Computed values

clean monoclinic ZrO$_2$($\bar{1}$11), ordered monolayer of the carboxylic acid C12H24O3 (R-COOH → RCOO* + H*, R = 11-hydroxyundecyl, H* on a surface anion), 2.25 molecules/nm², 1 per cell | rev-vdW-DF2 | number of tail bonds in the gauche conformation 1 per cell | mean molecule–substrate bond count 2 per molecule | mean bond length between adsorbate O and surface Zr 2.22 Å
bare tetragonal SrTiO3(001), SrO-ended, ordered monolayer of the carboxylic acid C11H5F17O2 (R-COOH → RCOO* + H*, R = 1H,1H,2H,2H-perfluorodecyl, H* on a surface anion), 1.65 molecules per nm², 1 per cell | rev-vdW-DF2 | number of tail bonds in the gauche conformation 1 per cell | mean molecule–substrate bond count 3 per molecule | mean bond length between adsorbate O and surface Sr 2.49 Å | distance from the adsorbed molecule's F to the surface Sr it is bonded to 2.85 Å
bare Cu(110) surface, ordered monolayer of the phosphonic acid C10H6F17O3P (R-PO(OH)2 → RPO3H* + ½ H2, R = 1H,1H,2H,2H-perfluorodecyl), 3.19 molecules/nm², 2 per cell | rev-vdW-DF2 | number of tail bonds in the gauche conformation 0 per cell | mean molecule–substrate bond count 3 per molecule | mean bond length between adsorbate O and surface Cu 2.09 Å
bare Pd(111) surface, ordered monolayer of the thiol C10H5F17S (R-SH → RS* + ½ H2, R = 1H,1H,2H,2H-perfluorodecyl), 3.81 molecules/nm², 1 per cell | rev-vdW-DF2 (remark: r2SCAN+rVV10's magnetism here may be an artefact) | number of tail bonds in the gauche conformation 0 per cell | mean molecule–substrate bond count 3 per molecule | mean bond length between adsorbate S and surface Pd 2.43 Å
bare (1$\bar{1}$02) surface of α-Al$_2$O$_3$, ordered monolayer of the alcohol C8H18O (R-OH → RO* + H*, R = octyl, H* on a surface anion), 2.74 molecules/nm², 2 per cell | rev-vdW-DF2 | number of tail bonds in the gauche conformation 0 per cell | mean molecule–substrate bond count 1 per molecule | mean bond length between adsorbate O and surface Al 1.81 Å
adsorbate-free β-phase Ga$_2$O$_3$(010), ordered monolayer of the thiol C12H26S (R-SH → RS* + H*, R = dodecyl, H* on a surface anion), 2.91 molecules/nm², 2 per cell | rev-vdW-DF2 | number of tail bonds in the gauche conformation 0 per cell | mean molecule–substrate bond count 1.5 per molecule | mean bond length between adsorbate S and surface Ga 2.33 Å
uncoated rutile-phase SnO$_2$(110), ordered monolayer of the carboxylic acid C12H24O2 (R-COOH → RCOO* + H*, R = undecyl, H* on a surface anion), 4.66 molecules/nm², 2 per cell | rev-vdW-DF2 (remark: sensitive to the slab's thickness; not every molecule is bonded to the surface; protons moved, so the layer isn't quite the equation's product) | number of tail bonds in the gauche conformation 0 per cell | mean molecule–substrate bond count 1 per molecule | mean bond length between adsorbate O and surface Sn 2.17 Å
hydroxylated monoclinic HfO2(001), with 7.6 bridging OH per nm², ordered monolayer of the aminosilane C22H49NSi (O-H* + R-SiMe2(NMe2) → O-SiMe2R* + HNMe2, R = octadecyl), 2.53 molecules per nm², 2 per cell | rev-vdW-DF2 | number of tail bonds in the gauche conformation 1 per cell | mean molecule–substrate bond count 1 per molecule | mean bond length between adsorbate Si and surface O 1.69 Å
bare Pt(111) surface, ordered monolayer of the phosphonic acid C11H25O3P (R-PO(OH)2 → RPO3H* + ½ H2, R = undecyl), 5 molecules/nm², 1 per cell | rev-vdW-DF2 (remark: includes a rearrangement of the surface) | number of tail bonds in the gauche conformation 0 per cell | mean molecule–substrate bond count 2 per molecule | mean bond length between adsorbate O and surface Pt 2.17 Å